Compound	Case	Method	Remark	Average Born effective charge of Pb along the a axis [e]	Average Born effective charge of Pb along the b axis [e]	Mean Born effective charge Z*cc of Pb [e]	Average Born effective charge of Ti along the a axis [e]	Average Born effective charge of Ti along the b axis [e]	Mean Born effective charge Z*cc of Ti [e]
PbTiO3 with the perovskite structure	(111) thin film under 0% biaxial strain, SG Cm, pseudocubic a ≤ b ≤ c	PBEsol on r²SCAN+rVV10 geometries	not checked against measurements	3.76	3.76	3.50	6.25	6.25	5.57